crystal; symmetry; theory; ΔE_f [eV/atom]
Pd3Ag4; R-3m, rhombohedral; r2SCAN meta-GGA; -0.1